Computed values

formula, space group, case, theory, remark, result
TiPS, Immm, -, DFT-PBEsol, -, "near-Fermi-level density of states (DOS, window half-width ≈ 0.2 eV) 0.158 states/eV per atom"
CdPdAu6, I4/mmm, at p = 2 GPa, rVV10, doubtful, "near-Fermi-level density of states (DOS, window half-width ≈ 0.2 eV) 0.326 states/eV per atom"
WP, P-6m2, -, DFT-PBEsol, -, "near-Fermi-level density of states (DOS, window half-width ≈ 0.2 eV) 0.381 states/eV per atom; ⟨vF⟩ 6.858 10⁵ m/s; Drude ħω_p (rms average over x, y and z) 6.018 eV; ωp (basal plane) 5.636 eV; free-carrier plasma energy in the c direction 6.716 eV; directionally averaged resistivity–mean free path product 10.28 10⁻¹⁶ Ω m²"
VAg, P4/nmm, keeping the TiAg lattice, vdW-DF, -, "near-Fermi-level density of states (DOS, window half-width ≈ 0.2 eV) 1.042 states/eV per atom; DOS spin polarization near EF 51.45 %; largest local magnetic moment (spin contribution) 0.972 μ_B"
TaW5, P-3m1, -, DFT-r2SCAN, -, "near-Fermi-level density of states (DOS, window half-width ≈ 0.2 eV) 0.323 states/eV per atom; Drude ħω_p (rms average over x, y and z) 6.881 eV; ωp (basal plane) 7.008 eV; free-carrier plasma energy in the c direction 6.620 eV; directionally averaged resistivity–mean free path product 10.11 10⁻¹⁶ Ω m²; basal-plane ρλ 9.869 10⁻¹⁶ Ω m²"
TaCuZn2, P4mm, -, HSE12, -, "near-Fermi-level density of states (DOS, window half-width ≈ 0.2 eV) 0.290 states/eV per atom; ⟨vF⟩ 8.556 10⁵ m/s"
Nb2PtAu, P4/mmm, keeping the Nb2PtNi lattice, DFT-PBEsol, doubtful, "near-Fermi-level density of states (DOS, window half-width ≈ 0.2 eV) 0.603 states/eV per atom; ⟨vF⟩ 5.033 10⁵ m/s"
SrPdZn, P-6m2, -, DFT-r2SCAN, -, "near-Fermi-level density of states (DOS, window half-width ≈ 0.2 eV) 0.415 states/eV per atom; ⟨vF⟩ 6.968 10⁵ m/s; Drude ħω_p (rms average over x, y and z) 5.261 eV; ωp (basal plane) 5.738 eV; free-carrier plasma energy in the c direction 4.146 eV; directionally averaged resistivity–mean free path product 14.89 10⁻¹⁶ Ω m²"
Ba2YS3, P-3m1, -, OFR2, -, "near-Fermi-level density of states (DOS, window half-width ≈ 0.2 eV) 0.307 states/eV per atom"
BaLaAu2Sn2, P-3m1, under uniaxial strain of +1.5% in the [0001] direction, mTASK, -, "near-Fermi-level density of states (DOS, window half-width ≈ 0.2 eV) 0.651 states/eV per atom"
hafnium lead carbide MAX phase, -, "biaxial ε∥ = +1.5%, (0001) plane", DFT-HSE06, -, "near-Fermi-level density of states (DOS, window half-width ≈ 0.2 eV) 0.319 states/eV per atom; E_strained − E_unstrained 7.900 meV per atom; mean biaxial stress (tension positive) 4.553 GPa"
Co2HfSi2, I4/mmm, +1.5% biaxial strain in the (100) plane, DFT-PBEsol, -, "near-Fermi-level density of states (DOS, window half-width ≈ 0.2 eV) 0.496 states/eV per atom; Drude ħω_p (rms average over x, y and z) 4.464 eV; directionally averaged resistivity–mean free path product 12.25 10⁻¹⁶ Ω m²; E_strained − E_unstrained 6.256 meV per atom; mean biaxial stress (tension positive) 5.131 GPa"